Compound & Space group & Method & Result \\
\hline
cubic Co-Rh-Zn-Al compound CoRhZnAl & F4̄3m & r2SCAN & 11 component of the elastic stiffness tensor in Voigt notation 252 GPa; 12 component of the elastic stiffness tensor in Voigt notation 128 GPa; 44 component of the elastic stiffness tensor in Voigt notation 122 GPa \\
cubic Pt-In-Sn compound Pt₄InSn₁₂ & Im3̄ & r2SCAN & E_form -0.26 eV/atom \\
orthorhombic MgIr₂Ge (magnesium iridium germanide) & Cmcm & r2SCAN & R at λ = 450 nm 50 %; R at λ = 550 nm 52 %; R at λ = 633 nm 54 %; R at λ = 650 nm 54 % \\
orthorhombic Zr₂Cu₂Si₃ (zirconium copper silicide) & Cmcm & r2SCAN & 11 component of the elastic stiffness tensor in Voigt notation 260 GPa; 12 component of the elastic stiffness tensor in Voigt notation 91.8 GPa; 13 component of the elastic stiffness tensor in Voigt notation 111 GPa; 22 component of the elastic stiffness tensor in Voigt notation 275 GPa; 23 component of the elastic stiffness tensor in Voigt notation 103 GPa; 33 component of the elastic stiffness tensor in Voigt notation 233 GPa \\
tetragonal Y₂ScAgO (yttrium scandium silver oxide) & P4/mmm & r2SCAN & number of 2p electrons per oxygen atom in filled states 4.9; band center ε_2p − EF of occupied O states -6.69 eV \\
cubic rubidium hexafluorotitanate & Fm3̄m & r²SCAN shifted to the HSE06 gap & static refractive index n(0) 1.48; electronic part of the relative permittivity (εel) 2.20; index of refraction at 589 nm 1.50; Abbe no. 62; lowest photon energy with direct absorption coefficient α_dir ≥ 1 μm⁻¹ 7.40 eV; calculated absorption onset relative to the band gap 0.08 eV \\
orthorhombic U-In-Sn compound U₂In₃Sn₃ & Pmmm & r2SCAN & magnetization M 0.00 μB/atom \\
trigonal CuNiInF₆ (copper nickel indium fluoride) & P3̄1c & r²SCAN+U & average Bader volume of Cu 12.6 Å³; average Bader volume of Ni 8.9 Å³; average Bader volume of In 11.6 Å³; average Bader volume of F 13.5 Å³ \\
La4PtAl12 & Im-3m & r2SCAN & mean atomic volume 20.9 Å³ per atom \\
K3Pb2NpTe6 & C2/m & r²SCAN+rVV10 & bulk elastic modulus 28 GPa \\
triclinic Al₁₁Mn₄ & - & r2SCAN & ε2 at 3 eV excluding the intraband (Drude) term 23; ε2 at 5 eV excluding the intraband (Drude) term 14 \\
tetragonal Ta₄ZnSi (tantalum zinc silicide) & P4/mcc & r2SCAN & electronic density of states at the Fermi level N(EF) 0.56 per eV per atom \\
monoclinic Ba₂PtP₂ (barium platinum phosphide) & C2/m & r²SCAN+rVV10 & plasma energy ħω_p 2.31 eV; Fermi velocity vF (rms) 3.53 ×10⁵ m/s; electrical resistivity times electron MFP 38.1 ×10⁻¹⁶ Ω m²; lowest plasma frequency ωp 0.87 eV; highest plasma frequency ωp in any direction 3.71 eV; ρλ along the most favorable axis 16.4 ×10⁻¹⁶ Ω m² \\
VOBr2 & Immm & r²SCAN+U+rVV10 & electric field gradient Vzz at V -9.72 ×10²¹ V/m²; η of the EFG at V 0.04; magnitude of CQ(V) 12.2 MHz; highest zero-field quadrupole resonance frequency of the V nuclei 2.62 MHz; electric field gradient Vzz at O -0.75 ×10²¹ V/m²; η of the EFG at O 0.07 \\
rhombohedral LiO₈ & R3̄m & HSE06 & calculated energy gap for one spin direction 4.13 eV \\
monoclinic Sr-Ca compound Sr₅Ca₂ & C2/m & r2SCAN & average Bader volume of Sr 43.8 Å³; average Bader volume of Ca 74.7 Å³ \\